RPBE run on Ba3GeO4 (space group R3m), (11-20) surface finished: adsorption energy of N by RPBE = 1.83 eV
RPBE run on iron manganese silicide Fe2MnSi (space group P42/mmc, tetragonal), (112) surface plane finished: adsorption energy of N by RPBE = -0.75 eV
RPBE run on La2RuPtAl2 intermetallic (space group Pmc21, orthorhombic), (011) surface plane finished: adsorption energy of N by RPBE = -0.99 eV
RPBE run on Ta2TcB2 (space group Cmmm), (111) surface finished: adsorption energy of N by RPBE = -1.37 eV
RPBE run on calcium silver phosphide CaAgP (space group P63/mmc, hexagonal), (10-11) surface plane (remark: relaxed again to a volume 9% larger than its try's) finished: adsorption energy of N by RPBE = 0.93 eV
RPBE run on Y12RuGe8Si3 (space group Amm2), (001) surface finished: adsorption energy of N by RPBE = -0.90 eV
RPBE run on Ba3La13Bi12 (space group R3), (10-11) surface finished: adsorption energy of N by RPBE = -2.01 eV
RPBE run on Zr2CO (10-14) surface (space group R-3m, rhombohedral) finished: adsorption energy of N by RPBE = -0.47 eV
RPBE run on Ru2Rh3 (space group R-3m), (0001) surface finished: adsorption energy of N by RPBE = -0.20 eV, adsorption energy of O by RPBE = 0.42 eV, adsorption energy of N less that of O by RPBE = -0.62 eV
RPBE run on barium cadmium oxide BaCdO (space group P4/nmm, tetragonal), (001) surface plane finished: adsorption energy of N by RPBE = 2.18 eV
RPBE run on nickel osmium silicide Ni30OsSi9 (space group I4/m, tetragonal), (211) surface plane finished: adsorption energy of N by RPBE = -0.48 eV, adsorption energy of O by RPBE = -0.07 eV, adsorption energy of N less that of O by RPBE = -0.41 eV
RPBE run on Sc2CO (space group I41/amd, tetragonal) finished: adsorption energy of N by RPBE = -0.44 eV
RPBE run on Sc2Co2In intermetallic (space group P4/mbm, tetragonal), (201) surface plane finished: adsorption energy of N by RPBE = -1.12 eV
RPBE run on ytterbium iridium boride YbIr3B (space group Pm-3m, cubic), (111) surface plane finished: adsorption energy of N by RPBE = -0.74 eV
RPBE run on iron gallium boride Fe22GaB6 (space group Fm-3m, cubic), (111) surface plane finished: adsorption energy of N by RPBE = -0.56 eV
RPBE run on Sc2AsS (10-14) surface (space group R-3m, rhombohedral) finished: adsorption energy of N by RPBE = 0.84 eV